DFT results

- isolated Co adatom on Zn(0001): r²SCAN+rVV10 (remark: functionals disagree on its spin) adatom–Zn bond length (shortest) at the lowest-barrier diffusion transition state 2.40 Å, height h at the TS of the most favorable hop, above the top atom of the clean surface 1.75 Å, Bader charge at the saddle point of the lowest-barrier hop 0.01 e, magnitude of the adatom's Hirshfeld magnetic moment (spin only) at the easiest hop's transition state 2.22 Bohr magnetons